1. yttrium iron garnet (Y$_{3}$Fe$_{5}$O$_{12}$): r2SCAN+U elastic modulus c$_{11}$ 269 GPa, elastic modulus c$_{12}$ 113 GPa, elastic modulus c$_{44}$ 75.6 GPa; vs experimental value: C11 = 269 GPa (single crystal), C12 = 107.7 GPa (single crystal), C44 = 76.6 GPa (garnet, 298 K)
2. TlZnAsO$_{4}$ (#4): r²SCAN elastic modulus c$_{11}$ 67.0 GPa, elastic modulus c$_{12}$ 27.7 GPa, elastic modulus c$_{13}$ 35.9 GPa, elastic modulus c$_{22}$ 85.3 GPa, elastic modulus c$_{23}$ 27.8 GPa, elastic modulus c$_{33}$ 50.7 GPa
3. quaternary Heusler CrFeCoGa: r²SCAN elastic modulus c$_{11}$ 191 GPa, elastic modulus c$_{12}$ 104 GPa, elastic modulus c$_{44}$ 133 GPa
4. V$_{2}$Pd$_{9}$Al (#123): r²SCAN elastic modulus c$_{11}$ 243 GPa, elastic modulus c$_{12}$ 155 GPa, elastic modulus c$_{13}$ 155 GPa, elastic modulus c$_{33}$ 240 GPa, elastic modulus c$_{44}$ 105 GPa, elastic modulus c$_{66}$ 108 GPa